Task: estimate the DFT-r2SCAN result for Nb4CoRu3Al2 [C2].
Answer: mean interatomic distance between cobalt and its 10 nearest neighbouring atoms 2.636 Å and mean interatomic distance between ruthenium and its 10 nearest neighbouring atoms 2.689 Å

Task: estimate the DFT-r2SCAN result for FeCo3Rh4As8 [Cm].
Answer: mean interatomic distance between cobalt and its 10 nearest neighbouring atoms 2.632 Å and mean interatomic distance between iron and its 10 nearest neighbouring atoms 2.623 Å